Computed values

When a lone Ni atom adsorbed on Al(111) with both in-plane lattice constants expanded by 1.5% is calculated with r²SCAN+rVV10 (remark: not checked against measurements), the activation energy for adatom hopping along the easiest direction is 0.092 eV and the exchange diffusion barrier with a surface atom is 0.090 eV. When the 7 In atoms in amorphous oxide with a metal composition of In:Ga:Zn = 1:3:6 (defect-free, melt-quenched sample 8) is calculated with HSE06 on r²SCAN geometries (remark: such values missed their lab check, which had only other elements; a learned potential made the glass), the overall mean magnitude of the ¹¹⁵In NMR quadrupolar coupling C_Q is 231 MHz and the average absolute nuclear quadrupole coupling constant (C_Q) of ¹¹⁵In for the 6 sites with 5-fold oxygen coordination is 237 MHz. When the band of the antisymmetric N-H stretch of weakly hydrogen-bonded NH2 bonded to Hf and Si (one mode per cell) at the reacting site after the step N-H* + HfCl4 → N-HfCl3* + HCl on SiO<sub>2</sub>(101) (α-cristobalite, 4.9 NH<sub>2</sub>/nm²) (lateral cell size 1.6 nm²) is calculated with DFT-PBEsol (remark: such values missed their lab check in r2SCAN+rVV10; one of several forms of this termination; the product may have lower forms), the harmonic vibrational frequency is 3390 cm-1. We ran RPBE on diffusion of the Si vacancy along the (211) twin boundary in C11b WSi2 (remark: not checked against measurements) and found that its energy of the defect at the boundary minus that of the same defect in bulk WSi<sub>2</sub> is -0.47 eV.